Compound & Symmetry & System & Functional & Lowest zone-centre optic mode frequency (negative when imaginary) [cm-1] \\
\hline
trigonal In3Pd2 & P-3m1 & - & HSE06 & 88.15 \\
monoclinic Zn4Au4Y2CaSr & C2/m & +2.4% (001) biaxial strain & MACE-MPA-0 (machine-learned potential) & 38.94 \\